Computed values

## rhombohedral BaTiO₃, Crᵢ
r²SCAN with HSE06 band edges results
remark: further charges may be stable
FWHM at room temperature of the luminescence from electron capture by a centre of charge +3: 0.58 eV

## LaTiGe (P4/nmm, #129), v_Ge (q = 0), Ge-rich
r2SCAN results
defect formation enthalpy ΔHf: 3.57 eV

## Rb2YScTe4 (P2/m), Sc vacancy, in the growth that favours it most
r²SCAN+rVV10 with HSE06 band edges results
remark: further charges may be stable
defect formation energy at the valence band maximum (q = +3): 2.42 eV
defect formation energy at the valence band maximum (q = +2): 1.99 eV
defect formation energy at the valence band maximum (q = +1): 1.84 eV
defect formation energy at the valence band maximum (q = -1): 3.21 eV
defect formation energy at the valence band maximum (q = -2): 3.59 eV
defect formation energy at the valence band maximum (q = -3): 4.58 eV

## ordered Hf₀.₅Zr₀.₅O₂ (Pc, #7), La_Hf–Si_Hf pair, an ordered alloy
HSE06 results
remark: La_Hf–Si_Hf(-1) can rearrange into a lower defect
binding energy Eb (energy cost of separating the pair) for Fermi energy at mid-gap: 0.58 eV

## Ruddlesden-Popper K₃Zn₂F₇, Li_Zn, in the growth that favours it most
r²SCAN with HSE06 band edges results
remark: further charges may be stable
defect formation energy at the valence band maximum (q = 0): 0.10 eV
defect formation energy at the valence band maximum (q = -1): 1.74 eV

## Cu₂HgSiSe₂S₂ (Fmm2, #42), vanadium dopant on a Cu site
r²SCAN with HSE06 band edges results
remark: further charges may be stable
zero-phonon line energy E_ZPL for capture of an electron by the defect with charge +2: 0.71 eV
structural relaxation energy after a defect of charge +2 captures an electron: 0.24 eV
mean energy of the phonons coupled to electron capture by a center of charge +2: 30 meV
classical ΔEb for nonradiative electron capture at charge +2: 0.23 eV
vertical emission energy for radiative electron capture by the +2 state: 0.47 eV
FWHM at room temperature of the luminescence from electron capture by a centre of charge +2: 0.28 eV

## AgHg₂InS₄(110) surface (I4̄2m, #121), AgInS₂-terminated, with Hg₂S₂ beneath, from the bulk band edges
r²SCAN+rVV10 results
electron affinity: 5.44 eV

## NaCl-type ErP, dilute Al impurity
r2SCAN results
remark: it replaces Er; with a chemical potential of -3.72 eV for the replaced atom
enthalpy of solution from the pure element: 0.36 eV

## L10 MnAl(101) surface, MnAl-terminated, with MnAl beneath
r2SCAN results
E_vac − EF: 4.65 eV

## CsSi(P₂O₇)F(101̄) surface (P2₁, #4), F-terminated, with Si, O and CsO₂ beneath
r2SCAN results
ESS − EV (filled surface states): 0.99 eV
azimuthally averaged tensile surface stress: -0.2 N/m

## Ba₄AgAuO₆(110) surface (Cmcm, #63), Ag-terminated, with O and 2 Ba beneath, from the bulk band edges
r2SCAN results
ionization energy: 3.54 eV

## MnPt₄Zn₃(001) surface (I4/mmm, #139), terminated by half a plane of Zn, with 2 Pt beneath
r2SCAN results
perpendicular relaxation of the outermost zinc atoms away from the slab's central plane: -0.31 Å

## BaTe₂F₁₀(401̄) surface (C2/c, #15), terminated by F (out of 3 F), with TeF (out of TeF₂), F (out of TeF₂), 2 F (out of 3 F) and Ba beneath
r²SCAN+rVV10 results
theoretical surface band gap: 5.60 eV

## K₃MnCrO₈ (R3m, #160), Pr_K, site 3a at 0 0 0, in equilibrium with the phases into which the crystal would decompose
r²SCAN with HSE06 band edges results
remark: further charges may be stable
defect formation energy at the valence band maximum (q = +2): -2.59 eV
defect formation energy at the valence band maximum (q = +1): -2.08 eV

## VP2O7 (P21), (10-1) surface, ending in O (out of 3 O) over O, P2O, 2 O (out of 3 O) and O
r²SCAN+U results
perpendicular relaxation of the outermost oxygen atoms away from the slab's central plane: 0.09 Å

## α-quartz SiO2 (P3221), interstitial Na
HSE06 results
metastable (1+/0) defect level above the top of the valence band: 7.39 eV
metastable donor ionization energy (1+/0): 0.39 eV

## Fe₂Ni(001) surface (Cmcm, #63), Fe₂Ni-terminated, with Fe₂Ni beneath
r2SCAN results
local moment on the iron atoms nearest the surface: 3.13 μ_B
local moment on the nickel atoms nearest the surface: 0.88 μ_B

## ordered Sb₂Se₁.₅S₁.₅ (P2₁/m, #11), v_S, site 2e at 0.06 0.25 0.88
r²SCAN+rVV10 with HSE06 band edges results
remark: further charges may be stable
E_ZPL (hole capture, initial charge -2): 1.06 eV
relaxation energy for hole capture in charge state -2: 0.38 eV
mean phonon energy Eph for capture of a hole by the -2 charge state: 17 meV
lower-bound estimate of the Huang–Rhys parameter S for hole trapping in charge state -2: 22.6
classical barrier ΔEb for non-radiative hole capture in the -2 charge state: 0.31 eV
luminescence peak if a centre of charge -2 captures a hole radiatively: 0.69 eV

## La₂Au₃Ga₄Al(001) surface (P4̄m2, #115), terminated by half a plane of La, with Ga beneath
r2SCAN results
E_vac − EF: 2.53 eV

## Mg4ZnSe5 (R3m), Li on Zn's site, in the growth that favours it most
r²SCAN+rVV10 with HSE06 band edges results
remark: further charges may be stable
formation energy with the Fermi level at midgap: 0.15 eV

## AsP₅ (Cm, #8), C_P, site 2a at 0.6 0 0.7, in the growth that favours it most
r²SCAN+rVV10 with HSE06 band edges results
defect formation energy at the valence band maximum (q = 0): 2.14 eV
defect formation energy at the valence band maximum (q = -1): 2.20 eV

## Sr₂MgMoO₆ (I4/m, #87), v_Mo, in the growth that favours it most
r²SCAN with HSE06 band edges results
remark: further charges may be stable
formation energy with the Fermi level at midgap: 6.88 eV

## Pd2Sb (Cmc21)
r2SCAN results
DOS at EF with SOC: 0.24 per eV per atom

## SiSeS (P2₁/c, #14)
r²SCAN+rVV10 results
single-layer thickness (outermost atoms, center to center): 3.47 Å
interlayer distance in the bulk crystal: 6.33 Å
shortest interatomic distance between layers: 3.71 Å

## Sr2VO4 (Pna21), (100) surface, ending in O over Sr, SrO, SrO, VO, O, O, VO, SrO, SrO, Sr, O, SrO2, V, O, O, V and SrO, from the bulk band edges
HSE06 results
remark: The ionisation energy lies outside the usual range, so it may be wrong
electron affinity: -0.04 eV

## ScZr5N4 (C2/m)
r2SCAN results
closest Zr–N contact distance: 2.21 Å
closest Sc–N contact distance: 2.23 Å

## Sc₂O₂S (P6₃/mmc, #194), Ni_Sc
r²SCAN with HSE06 band edges results
spectral width of the emission at room temperature (h⁺ capture, initial q = -2): 0.52 eV

## W2MoSe2S4 (P-6m2), F on Se's site
r²SCAN+rVV10 with HSE06 band edges results
E_ZPL (hole capture, initial charge 0): 1.05 eV
relaxation energy for hole capture in charge state 0: 0.33 eV
mean phonon energy Eph for capture of a hole by the 0 charge state: 25 meV
lower-bound estimate of the Huang–Rhys parameter S for hole trapping in charge state 0: 13.3
classical barrier ΔEb for non-radiative hole capture in the 0 charge state: 0.38 eV
luminescence peak if a centre of charge 0 captures a hole radiatively: 0.71 eV

## CaCrO4 (I41/amd), (101) surface, ending in Ca over 2 O
r2SCAN results
surface energy: 0.63 J m-2

## anatase TiO2 (I41/amd), Al on Ti's site next to a vacancy of O
HSE06 results
binding energy Eb (energy cost of separating the pair) for Fermi energy at mid-gap: 0.44 eV
binding energy Eb (energy cost of separating the pair) for Fermi energy at the conduction band edge: 0.44 eV
binding energy Eb (energy cost of separating the pair) for neutral defects: 3.34 eV

## CrFeP(001) surface (Pnma, #62), Cr-terminated, with P beneath
r2SCAN results
local moment on the chromium atoms nearest the surface: 3.29 μ_B
local moment on the iron atoms nearest the surface: 2.32 μ_B

## rock-salt SrS (Fm3̄m, #225), Srᵢ, in the growth that favours it most
r²SCAN+rVV10 with HSE06 band edges results
remark: further charges may be stable
formation energy with the Fermi level at midgap: 2.08 eV